{"formula": "Hf₂Se₃", "sg": "P2₁/m", "xc": "r2SCAN meta-GGA", "ω_p [eV]": 0.70, "root mean square (RMS) electron velocity on the Fermi surface [×10⁵ m/s]": 1.98, "resistivity–mean free path product (ρλ) [×10⁻¹⁶ Ω m²]": 218, "smallest principal plasma frequency [eV]": 0.53, "maximum Drude plasma frequency [eV]": 0.84, "resistivity × MFP along the best axis [×10⁻¹⁶ Ω m²]": 147}
{"formula": "Hf₆ZrTi₂", "sg": "P6/mmm", "xc": "r2SCAN meta-GGA", "ω_p [eV]": 2.79, "root mean square (RMS) electron velocity on the Fermi surface [×10⁵ m/s]": 2.99, "resistivity–mean free path product (ρλ) [×10⁻¹⁶ Ω m²]": 20.3, "smallest principal plasma frequency [eV]": 2.51, "maximum Drude plasma frequency [eV]": 2.92, "resistivity × MFP along the best axis [×10⁻¹⁶ Ω m²]": 18.4}
{"formula": "ThCr2Si2", "sg": "I4/mmm", "xc": "r2SCAN meta-GGA", "ω_p [eV]": 2.31, "root mean square (RMS) electron velocity on the Fermi surface [×10⁵ m/s]": 3.30, "resistivity–mean free path product (ρλ) [×10⁻¹⁶ Ω m²]": 32.2, "smallest principal plasma frequency [eV]": 2.11, "maximum Drude plasma frequency [eV]": 2.40, "resistivity × MFP along the best axis [×10⁻¹⁶ Ω m²]": 30.0}
{"formula": "Ca₂RhZn₂", "sg": "Immm", "xc": "r2SCAN meta-GGA", "ω_p [eV]": 4.38, "root mean square (RMS) electron velocity on the Fermi surface [×10⁵ m/s]": 5.88, "resistivity–mean free path product (ρλ) [×10⁻¹⁶ Ω m²]": 16.1, "smallest principal plasma frequency [eV]": 3.27, "maximum Drude plasma frequency [eV]": 5.67, "resistivity × MFP along the best axis [×10⁻¹⁶ Ω m²]": 10.3}
{"formula": "CaRu2CP", "sg": "Cmcm", "xc": "r2SCAN meta-GGA", "ω_p [eV]": 3.39, "root mean square (RMS) electron velocity on the Fermi surface [×10⁵ m/s]": 3.98, "resistivity–mean free path product (ρλ) [×10⁻¹⁶ Ω m²]": 18.3, "smallest principal plasma frequency [eV]": 3.23, "maximum Drude plasma frequency [eV]": 3.69, "resistivity × MFP along the best axis [×10⁻¹⁶ Ω m²]": 15.9}
{"formula": "Mg₂Zr₃Au₃", "sg": "P6₃/mcm", "xc": "r2SCAN meta-GGA", "ω_p [eV]": 2.13, "root mean square (RMS) electron velocity on the Fermi surface [×10⁵ m/s]": 2.60, "resistivity–mean free path product (ρλ) [×10⁻¹⁶ Ω m²]": 30.3, "smallest principal plasma frequency [eV]": 1.69, "maximum Drude plasma frequency [eV]": 2.81, "resistivity × MFP along the best axis [×10⁻¹⁶ Ω m²]": 18.9}
{"formula": "Pd₁₃Se₂", "sg": "P-1", "xc": "r2SCAN meta-GGA", "ω_p [eV]": 2.78, "root mean square (RMS) electron velocity on the Fermi surface [×10⁵ m/s]": 2.39, "resistivity–mean free path product (ρλ) [×10⁻¹⁶ Ω m²]": 16.8, "smallest principal plasma frequency [eV]": 2.49, "maximum Drude plasma frequency [eV]": 3.00, "resistivity × MFP along the best axis [×10⁻¹⁶ Ω m²]": 15.6}
{"formula": "NbCuZn11", "sg": "C2/m", "xc": "r2SCAN meta-GGA", "ω_p [eV]": 4.31, "root mean square (RMS) electron velocity on the Fermi surface [×10⁵ m/s]": 6.45, "resistivity–mean free path product (ρλ) [×10⁻¹⁶ Ω m²]": 19.3, "smallest principal plasma frequency [eV]": 3.89, "maximum Drude plasma frequency [eV]": 4.87, "resistivity × MFP along the best axis [×10⁻¹⁶ Ω m²]": 15.3}
{"formula": "EuAgTiO₄", "sg": "Pbcm", "xc": "r2SCAN meta-GGA", "ω_p [eV]": 0.17, "root mean square (RMS) electron velocity on the Fermi surface [×10⁵ m/s]": 0.76, "smallest principal plasma frequency [eV]": 0.00, "maximum Drude plasma frequency [eV]": 0.23, "resistivity × MFP along the best axis [×10⁻¹⁶ Ω m²]": 958, "current spin polarization [%]": 100}
{"formula": "Hf₂Co₂Ir₂ZnAl", "sg": "P-4m2", "xc": "r2SCAN meta-GGA", "ω_p [eV]": 3.85, "root mean square (RMS) electron velocity on the Fermi surface [×10⁵ m/s]": 5.91, "resistivity–mean free path product (ρλ) [×10⁻¹⁶ Ω m²]": 20.4, "smallest principal plasma frequency [eV]": 3.82, "maximum Drude plasma frequency [eV]": 3.91, "resistivity × MFP along the best axis [×10⁻¹⁶ Ω m²]": 20.4}
{"formula": "Sc₂Zn₃In₃", "sg": "Pm", "xc": "r2SCAN meta-GGA", "ω_p [eV]": 4.49, "root mean square (RMS) electron velocity on the Fermi surface [×10⁵ m/s]": 6.77, "resistivity–mean free path product (ρλ) [×10⁻¹⁶ Ω m²]": 17.4, "smallest principal plasma frequency [eV]": 4.26, "maximum Drude plasma frequency [eV]": 4.69, "resistivity × MFP along the best axis [×10⁻¹⁶ Ω m²]": 17.0}
{"formula": "Mg12InGa3", "sg": "P4/mmm", "xc": "r2SCAN meta-GGA", "ω_p [eV]": 7.27, "root mean square (RMS) electron velocity on the Fermi surface [×10⁵ m/s]": 10.6, "resistivity–mean free path product (ρλ) [×10⁻¹⁶ Ω m²]": 10.3, "smallest principal plasma frequency [eV]": 7.03, "maximum Drude plasma frequency [eV]": 7.38, "resistivity × MFP along the best axis [×10⁻¹⁶ Ω m²]": 9.90}